At the r²SCAN molecular dynamics level, one impact of a neutral 25 eV H atom on surface obtained by adding 10.2 Cl atoms per nm² to pristine Si(100) with tilted dimers in p(2×2) order (0° incidence (along the normal), aimed 0.1 Å from the top Si atom, passing an Cl 1.0 Å above the top at 1.85 Å and an Si at the top at 0.10 Å, slab temperature 0 K, depths from the uppermost host atom, positive into the slab) (remark: the pseudopotentials make the closest collision's repulsion too low; one trajectory, not a mean) shows a kinetic energy (KE) of the substrate atoms at a simulation time of 0.1 fs of 0.00 eV, a kinetic energy (KE) of the substrate atoms at a simulation time of 1 fs of 0.00 eV, a kinetic energy (KE) of the substrate atoms at a simulation time of 2 fs of 0.00 eV, a kinetic energy (KE) of the substrate atoms at a simulation time of 2.9 fs of 0.00 eV, a kinetic energy (KE) of the substrate atoms at a simulation time of 3.9 fs of 0.04 eV and a kinetic energy (KE) of the substrate atoms at a simulation time of 4.6 fs of 0.93 eV.
At the r²SCAN molecular dynamics level, one impact of a neutral 8 eV He atom on clean W(100) surface (normal incidence, impact parameters 1.29 and 1.64 Å to two top-layer W atoms, slab at 0 K, depth measured from the topmost host atom, positive inward) (remark: one trajectory, not a mean) shows a kinetic energy (KE) of the substrate atoms at a simulation time of 26.4 fs of 0.41 eV, a kinetic energy (KE) of the substrate atoms at a simulation time of 31 fs of 0.48 eV, a kinetic energy (KE) of the substrate atoms at a simulation time of 35.5 fs of 0.54 eV, a kinetic energy (KE) of the substrate atoms at a simulation time of 39.9 fs of 0.60 eV, a kinetic energy (KE) of the substrate atoms at a simulation time of 43.6 fs of 0.57 eV and a kinetic energy (KE) of the substrate atoms at a simulation time of 50.6 fs of 0.49 eV.
At the r²SCAN molecular dynamics level, one impact of a neutral 50 eV Kr atom on Cl/Si0.5Ge0.5(100)-(2×1) at a coverage of 1 Cl per dimer atom (normal incidence aimed 0.53 Å from Cl and 1.22 Å from Ge, the first 2.0 Å above the top and the second at the top, slab at 0 K, host's highest atom as depth zero with negative values above it) (remark: one trajectory, not a mean) shows a kinetic energy (KE) of the substrate atoms at a simulation time of 0.8 fs of 0.00 eV, a kinetic energy (KE) of the substrate atoms at a simulation time of 6.7 fs of 0.00 eV, a kinetic energy (KE) of the substrate atoms at a simulation time of 12.6 fs of 0.01 eV, a kinetic energy (KE) of the substrate atoms at a simulation time of 18.6 fs of 0.29 eV, a kinetic energy (KE) of the substrate atoms at a simulation time of 25.3 fs of 5.87 eV and a kinetic energy (KE) of the substrate atoms at a simulation time of 26.4 fs of 8.25 eV.
According to r²SCAN molecular dynamics, one impact of a neutral 25 eV Br atom on fluorinated monoclinic HfO2(-111) at a coverage of 18.3 F nm⁻² (incidence along the surface normal, impact parameter 1.14 Å with respect to F at height 1.0 Å and 1.30 Å with respect to Hf at depth 0.5 Å, surface temperature 0 K, depth counted downward from the top host atom) (remark: one trajectory, not a mean) has a kinetic energy (KE) of the substrate atoms at a simulation time of 52.5 fs of 7.05 eV, a kinetic energy (KE) of the substrate atoms at a simulation time of 60.7 fs of 9.85 eV, a kinetic energy (KE) of the substrate atoms at a simulation time of 120.3 fs of 8.33 eV, a kinetic energy (KE) of the substrate atoms at a simulation time of 182.3 fs of 9.20 eV, a kinetic energy (KE) of the substrate atoms at a simulation time of 215.3 fs of 9.22 eV and a kinetic energy (KE) of the substrate atoms at a simulation time of 281.3 fs of 9.24 eV.